Task: estimate the DFT-HSE06 result for monoclinic Si₂Te₃ [C2].
Answer: formation energy from the elements -0.12 eV per atom
When Si2Te3 (P-31c) is measured, the formation enthalpy is -18.6 kcal/mol, or -0.161 eV/atom (298 K).

Q: What does r2SCANh give for CdSnGeP2Cl2 [P3m1]?
A: The formation energy from the elements is -0.56 eV per atom.

Q: What does DFT-r2SCAN give for hexagonal Y₂BeSi₃ [P6/mmm]?
A: The formation energy from the elements is -0.71 eV per atom.

Task: estimate the DFT-r2SCAN result for Sc2ZrN2 [Immm].
Answer: formation energy from the elements -1.67 eV per atom

Task: estimate the DFT-r2SCAN result for Si2O(BO3)2 [C2].
Answer: formation energy from the elements -2.77 eV per atom

Q: What does DFT-r2SCAN give for TiW3C3 [Pm-3m]?
A: The formation energy from the elements is -0.25 eV per atom.

Task: estimate the DFT-r2SCAN result for tetragonal ZnAl₂S₄ [I4̄].
Answer: formation energy from the elements -1.20 eV per atom

Q: What does PBE0 give for monoclinic SrTiSiO₅ [C2/c]?
A: The formation energy from the elements is -3.18 eV per atom.

Task: estimate the DFT-r2SCAN result for trigonal ScCuZnAsP [P3m1].
Answer: formation energy from the elements -0.77 eV per atom

Task: estimate the DFT-HSE06 result for tetragonal CuAlS₂ [P4₁2₁2].
Answer: formation energy from the elements -0.94 eV per atom

Q: What does r2SCAN+rVV10 give for Ag2MgGeTe4 [I-4]?
A: The formation energy from the elements is -0.29 eV per atom.

Task: estimate the r2SCAN+rVV10 result for cubic K₂Cu₄Si₃Te₉ [Im3̄].
Answer: formation energy from the elements -0.27 eV per atom